Calculated properties

Q: What does r2SCAN+U give for Ag₂NiInF₈ in P2/m?
A: The rms displacement at 298 K (Ag, a) is 0.131 Å, the rms displacement at 298 K (Ag, b) is 0.113 Å, the rms displacement at 298 K (Ag, c) is 0.124 Å, the rms displacement at 298 K (Ni, a) is 0.118 Å, the rms displacement at 298 K (Ni, b) is 0.090 Å and the rms displacement at 298 K (Ni, c) is 0.114 Å.

Q: What does r2SCAN give for BaSrMg2F8 in I-4?
A: The rms displacement at 298 K (F, c) is 0.143 Å and the rms displacement at 298 K (F, perpendicular to c) is 0.159 Å.

Task: estimate the r2SCAN result for K₆Pb₂O₅ in P-1.
Answer: rms displacement at 298 K (O, a) 0.138 Å, rms displacement at 298 K (O, b) 0.129 Å and rms displacement at 298 K (O, c) 0.124 Å

Task: estimate the r2SCAN result for Ti₅Ge₃O in P6₃/mcm.
Answer: rms displacement at 298 K (Ti, c) 0.068 Å, rms displacement at 298 K (Ti, perpendicular to c) 0.062 Å, rms displacement at 298 K (Ge, c) 0.074 Å, rms displacement at 298 K (Ge, perpendicular to c) 0.059 Å, rms displacement at 298 K (O, c) 0.068 Å and rms displacement at 298 K (O, perpendicular to c) 0.076 Å

Task: estimate the r2SCAN+U result for clinopyroxene CaMnSi₂O₆.
Answer: rms displacement at 298 K (Ca, a) 0.109 Å, rms displacement at 298 K (Ca, b) 0.081 Å, rms displacement at 298 K (Ca, c) 0.090 Å, rms displacement at 298 K (Mn, a) 0.080 Å, rms displacement at 298 K (Mn, b) 0.077 Å and rms displacement at 298 K (Mn, c) 0.075 Å

Task: estimate the r2SCAN result for tetragonal BaNi2As2 in I4/mmm.
Answer: rms displacement at 298 K (Ba, c) 0.107 Å, rms displacement at 298 K (Ba, perpendicular to c) 0.102 Å, rms displacement at 298 K (Ni, c) 0.109 Å, rms displacement at 298 K (Ni, perpendicular to c) 0.129 Å, rms displacement at 298 K (As, c) 0.115 Å and rms displacement at 298 K (As, perpendicular to c) 0.110 Å

Q: What does r2SCAN+rVV10 give for RbAl(NH2)4 in P4/n?
A: The rms displacement at 298 K (H, c) is 0.191 Å and the rms displacement at 298 K (H, perpendicular to c) is 0.203 Å.

Task: estimate the r2SCAN result for Ba₂CaB₆O₁₂ in R-3c.
Answer: rms displacement at 298 K (Ba, c) 0.119 Å, rms displacement at 298 K (Ba, perpendicular to c) 0.090 Å, rms displacement at 298 K (Ca, c) 0.109 Å, rms displacement at 298 K (Ca, perpendicular to c) 0.088 Å, rms displacement at 298 K (B, c) 0.126 Å and rms displacement at 298 K (B, perpendicular to c) 0.085 Å